Calculations on Hf₂SSe₂Te in P3m1 (P = 0.5 GPa) with r²SCAN+rVV10 yield a density of states within about 0.2 eV of the Fermi energy of 0.167 states/eV per atom.
Calculations on bcc Fe in Im-3m with r²SCAN+rVV10 yield a density of states within about 0.2 eV of the Fermi energy of 0.723 states/eV per atom, an average band velocity magnitude at EF of 4.518 10⁵ m/s, a spin polarization around the Fermi energy of -65.96 %, a Hill shear modulus of 71.13 GPa, an isotropic Young's modulus in the Voigt–Reuss–Hill (VRH) scheme of 188.2 GPa and a C11 of 229.8 GPa. When Fe (Im-3m) is measured, the shear modulus is 80 GPa (99.9+% purity), the Young's modulus is 210 GPa (α, 293 K) and the C11 is 237 GPa (bcc, 250 K).
With DFT (PBEsol), we obtain for Au₂BaSe₂ in I4/mmm (remark: doubtful) a density of states within about 0.2 eV of the Fermi energy of 0.050 states/eV per atom.
Calculations on BiS₂Se₂Ta in Cm with PBE+D3(BJ) yield a density of states within about 0.2 eV of the Fermi energy of 0.259 states/eV per atom.
Calculations on CoMgO₂ in P4/mmm with AM05 yield a density of states within about 0.2 eV of the Fermi energy of 0.714 states/eV per atom, an average band velocity magnitude at EF of 2.684 10⁵ m/s, a spin polarization around the Fermi energy of -73.64 % and a maximum site-projected spin moment of 1.324 μB.
Calculations on Re₃W in Pmma with DFT (PBEsol) yield a density of states within about 0.2 eV of the Fermi energy of 0.854 states/eV per atom.
With rev-vdW-DF2, we obtain for N₃Ti₂Zr in P3̄m1 (ε_[0001] = +0.75%, uniaxial) a density of states within about 0.2 eV of the Fermi energy of 0.372 states/eV per atom, a strain energy per atom of 0.627 meV/atom and a uniaxial stress (+ tensile, − compressive) of 2.547 GPa.
Calculations on BrNTi₂ in Pmm2 (biaxial ε∥ = +0.75%, (001) plane) with DFT (PBE) yield a density of states within about 0.2 eV of the Fermi energy of 0.575 states/eV per atom, an average band velocity magnitude at EF of 2.178 10⁵ m/s, a strain energy per atom of 1.340 meV/atom and a mean biaxial stress (tension positive) of 2.157 GPa.
With WC, we obtain for a two-dimensional (2D) nanosheet of SiSnTe a density of states within about 0.2 eV of the Fermi energy of 0.429 states/eV per atom.
Calculations on α-tungsten carbide (biaxial ε∥ = +3%, (0001) plane) with DFT (PBE) yield a density of states within about 0.2 eV of the Fermi energy of 0.171 states/eV per atom, an average band velocity magnitude at EF of 4.862 10⁵ m/s, a strain energy per atom of 47.32 meV/atom and a mean biaxial stress (tension positive) of 22.61 GPa.
Calculations on SiYb in Cmcm (uniaxial strain ∥ [100]: +1.6%, transverse dimensions constant) with DFT (r2SCAN) yield a density of states within about 0.2 eV of the Fermi energy of 0.312 states/eV per atom, a strain energy per atom of 1.886 meV/atom and a uniaxial stress (+ tensile, − compressive) of 1.685 GPa.
With DFT (PBE), we obtain for CSiZr in Fdd2 (P = 1.5 GPa) a density of states within about 0.2 eV of the Fermi energy of 0.293 states/eV per atom.
With DFT (PBE), we obtain for a two-dimensional (2D) nanosheet of SeSnTe a density of states within about 0.2 eV of the Fermi energy of 0.389 states/eV per atom.
Calculations on SnMoS4 in P2/m with DFT-LDA yield a density of states within about 0.2 eV of the Fermi energy of 0.415 states/eV per atom.
Calculations on AlCCrTa in P3̄m1 (P = 20 GPa) with DFT (r2SCAN) yield a density of states within about 0.2 eV of the Fermi energy of 0.326 states/eV per atom.
With DFT (r2SCAN), we obtain for PdSi₂ in I4/mcm a density of states within about 0.2 eV of the Fermi energy of 0.335 states/eV per atom.
With BLYP, we obtain for AlRe₃ in R3̄m a density of states within about 0.2 eV of the Fermi energy of 0.754 states/eV per atom and an average band velocity magnitude at EF of 4.649 10⁵ m/s.
Calculations on Co₂NiPdPt₂ in C2/m (+1% biaxial strain in (001), no Poisson relaxation) with DFT (PBE) yield a density of states within about 0.2 eV of the Fermi energy of 1.127 states/eV per atom, a spin polarization around the Fermi energy of -61.35 %, a maximum site-projected spin moment of 1.961 μB, a strain energy per atom of 3.768 meV/atom and a mean biaxial stress (tension positive) of 4.434 GPa.
With SCAN, we obtain for Cu₅Ti₃W₂ in P3m1 (P = 10 GPa) (remark: doubtful: the average over energy may be far from the value at the Fermi level itself, and can even change the other way) a density of states within about 0.2 eV of the Fermi energy of 0.861 states/eV per atom.
Calculations on AgCuIn2 in P3m1 with PBE+D3 yield a density of states within about 0.2 eV of the Fermi energy of 0.351 states/eV per atom and an average band velocity magnitude at EF of 9.163 10⁵ m/s.
With WC, we obtain for AgZrS2 in R3m a density of states within about 0.2 eV of the Fermi energy of 0.417 states/eV per atom and an average band velocity magnitude at EF of 4.578 10⁵ m/s.
With DFT (PBEsol), we obtain for MoSi₆W₂ in Fmmm (ε_[001] = +0.75%, uniaxial) (remark: doubtful) a density of states within about 0.2 eV of the Fermi energy of 0.080 states/eV per atom.
Calculations on MoTa in Cmmm (+2.25% biaxial strain in (100), no Poisson relaxation) with PBE+SOC yield a density of states within about 0.2 eV of the Fermi energy of 0.781 states/eV per atom and an average band velocity magnitude at EF of 6.030 10⁵ m/s.
Calculations on rock-salt ScN in Fm-3m (-3.6% uniaxial strain along [110], other dimensions held) with DFT (PBEsol) yield a density of states within about 0.2 eV of the Fermi energy of 0.034 states/eV per atom, a strain energy per atom of 21.12 meV/atom and a uniaxial stress (+ tensile, − compressive) of -17.48 GPa.
With DFT (PBEsol), we obtain for manganese telluride in P6₃/mmc (P = 6 GPa) (remark: doubtful) a density of states within about 0.2 eV of the Fermi energy of 0.589 states/eV per atom.
With DFT (PBEsol), we obtain for CoPdRuSi₆ in P3m1 a density of states within about 0.2 eV of the Fermi energy of 0.345 states/eV per atom.
Calculations on CdZn2As2 in P-42m with PBE+D3(BJ) (remark: doubtful) yield a density of states within about 0.2 eV of the Fermi energy of 0.158 states/eV per atom.
Calculations on MnNb₂Si₆ in C222 (biaxial ε∥ = +3%, (001) plane) with DFT (PBE) yield a density of states within about 0.2 eV of the Fermi energy of 0.247 states/eV per atom, a spin polarization around the Fermi energy of -37.77 %, a maximum site-projected spin moment of 1.162 μB, a strain energy per atom of 24.42 meV/atom and a mean biaxial stress (tension positive) of 9.013 GPa.
Calculations on tantalum in Im3̄m with DFT (PBEsol) yield a density of states within about 0.2 eV of the Fermi energy of 1.310 states/eV per atom, an average band velocity magnitude at EF of 6.111 10⁵ m/s, a Hill shear modulus of 71.74 GPa, an isotropic Young's modulus in the Voigt–Reuss–Hill (VRH) scheme of 193.1 GPa, a C11 of 288.0 GPa and a C12 of 168.7 GPa. In the lab, it shows a shear modulus of 69 GPa (annealed), a Young's modulus of 186 GPa (bulk), a C11 of 265 GPa (bcc, single crystal, 300 K, ultrasonic wave velocity) and a C12 of 157 GPa (bcc).
Calculations on Ca₂Ge₄HfMg₂Sc in Amm2 (+1.6% biaxial strain in (001), no Poisson relaxation) with PBEsol+SOC yield a density of states within about 0.2 eV of the Fermi energy of 0.363 states/eV per atom.
With optB88-vdW, we obtain for Fe₆NiPt in P4/mmm (biaxial ε∥ = -1%, (001) plane) a density of states within about 0.2 eV of the Fermi energy of 0.978 states/eV per atom, a spin polarization around the Fermi energy of -57.95 % and a maximum site-projected spin moment of 2.640 μB.
With DFT (PBE), we obtain for Ba2BiTaO6 in P4/mmm a density of states within about 0.2 eV of the Fermi energy of 0.105 states/eV per atom.